First-principles data

## low-density amorphous InGaZnO4 (5.24 g/cm³), O atom (bonded to 2 In, 1 Ga and 1 Zn at 1.87 to 2.39 Å), non-defective cell, melt-quench realization 6
LAK on r2SCAN geometries results
remark: such values missed their lab check; a learned potential made the glass
¹⁷O quadrupole coupling C_Q (eQV_zz/h): -3.48 MHz